Computed values

Task: estimate the MACE-MPA-0 (machine-learned potential) result for Pb4S2SeSn2Te3 (space group Amm2, #38) (remark: doubtful: the cell and its end members may not have kept one structure).
Answer: mixing enthalpy with respect to I4/mmm Pb2SnSSe2 and I4/mmm Pb2SnSTe2 8.272 meV per atom

Q: What does MACE-MPA-0 (machine-learned potential) give for Pb4Sn2S2TeSe3 (space group Amm2) (remark: doubtful: the cell and its end members may not have kept one structure)?
A: The mixing enthalpy with respect to I4/mmm Pb2SnSSe2 and I4/mmm Pb2SnSTe2 is 11.71 meV per atom.